* BeSb₂Sn (I4̄2d, #122): HSE06+D3 computed energy band gap 0.47 eV
* SrNb4O10 (P1): HSE06 computed energy band gap 0.97 eV
* AgGaMgSe₃ (I4̄2d, #122): DD-r2SCANH with spin-orbit coupling computed energy band gap 2.37 eV
* Ba₅Bi₃O (I4/mcm, #140): HSE06 computed energy band gap 0.45 eV
* Ge₂PdPt (P2₁/m, #11): r²SCAN computed energy band gap 0.00 eV
* La₂S₂Te (P3̄m1, #164): HSE06 computed energy band gap 2.60 eV
* AsS₂Te (P1, #1): HSE06 computed energy band gap 2.26 eV
* MgNa₂S₄Sn (C2, #5): r2SCAN+rVV10 computed energy band gap 2.44 eV
* CsTbSe4 (P4/nbm): HSE06 (remark: 4f levels left out) computed energy band gap 1.27 eV
* Cs₂SnTe₅ (I4/mcm, #140): HSE06 computed energy band gap 1.16 eV
* O₄SiZn₂ (Pnma, #62): HSE06 computed energy band gap 4.67 eV [experiment: O4SiZn2 (willemite, R-3): band gap = 5.4 eV]
* Ag₂CdS₃SeSn (Pc, #7): HSE06 computed energy band gap 1.47 eV
* Mg2Ge3O8 (P63mc): r2SCAN+U computed energy band gap 3.60 eV
* monoclinic AlNbO₄: an optimally tuned hybrid with spin-orbit coupling computed energy band gap 6.08 eV
* Mg2Ga2SeS4 (P-3m1): HSE06+D3 computed energy band gap 1.51 eV
* LaAuSn (P63mc): r2SCAN+rVV10 computed energy band gap 0.00 eV